DFT results

| compound | symmetry | case | theory | volume [Å³ per atom] |
|---|---|---|---|---|
| TiTaN<sub>2</sub> | Pmmn, no. 59 | - | r²SCAN | 10.1 |
| Zn<sub>2</sub>GeTe<sub>4</sub> | I-42m, no. 121 | [100] axis strained uniaxially by -1.5% | HSE06 | 31.1 |
| AlBP<sub>2</sub> | Pmn2<sub>1</sub>, no. 31 | - | PBEsol | 15.5 |
| Au<sub>3</sub>AgZn<sub>4</sub> | R-3m, no. 166 | at a pressure of 10 GPa | r2SCAN+SOC | 14.5 |
| CsLiTeCl6 | P312 | at 8 GPa | LDA | 23.0 |
| Pt<sub>2</sub>Cu | I4/mmm, no. 139 | - | r²SCAN | 14.1 |
| Cs<sub>2</sub>InGaSe<sub>4</sub> | C2, no. 5 | - | PET-MAD-S 1.6 (machine-learned potential) | 36.4 |
| K<sub>2</sub>CdThTe<sub>2</sub>S<sub>2</sub> | P2/m, no. 10 | - | PET-MAD-S 1.6+D3(BJ) (machine-learned potential) | 31.2 |
| PdAuIn<sub>2</sub> | P-3m1, no. 164 | under biaxial strain of -1.5% in the (0001) plane | PET-OMat-S (machine-learned potential) | 21.8 |
| PdAl<sub>2</sub>Se<sub>4</sub> | P-42m, no. 111 | - | PET-OMAD-S (machine-learned potential) | 23.4 |
| Sb<sub>4</sub>AlNAs<sub>4</sub> | I-4, no. 82 | - | rev-vdW-DF2 | 25.4 |
| PRhF<sub>6</sub> | R-3, no. 148 | - | PBEsol | 12.6 |